Q: What does harmonic transition-state theory on optB88-vdW//rev-vdW-DF2 give for the dissociation of adsorbed O2 into 2 O adatoms on Rh(111) with PF3 preadsorbed at 3.0 nm⁻² (slab cell with a surface area of 1.01 nm²) (remark: the same calculation in rev-vdW-DF2 missed its lab check on clean surfaces' barriers)?
A: The log10 of the forward rate constant in s⁻¹ at 200 °C is 12.4, the log10 of the forward rate constant in s⁻¹ at 300 °C is 12.5, the log10 of the forward rate constant in s⁻¹ at 400 °C is 12.6 and the lg(k_rev/s⁻¹) at 300 °C, site-normalised, unit coverages is -10.0.

Task: estimate the r2SCAN result for an O atom (bonded to 2 Ga and 2 Zn; to 1 Ga and 2 Zn without the defect; 3.35 Å from the defect) at interstitial H (charge +1; as a hydroxyl; nearest metals Ga at 2.4 Å, Zn at 2.4 Å, Ga at 2.7 Å, Ga at 2.7 Å and Zn at 2.9 Å) in amorphous Ga-Zn oxide (Ga:Zn = 1:1) (remark: not checked against measurements; a learned potential made the glass; includes a lasting rearrangement of the glass; without the cell's charged background, about 0.2 eV higher per unit of positive charge; with the core hole its sign may differ).
Answer: initial-state ΔBE(O 1s) vs. the O mean in the defect-free film 0.01 eV and initial-state O 1s core-level binding energy shift relative to the same atom in the defect-free structure 0.17 eV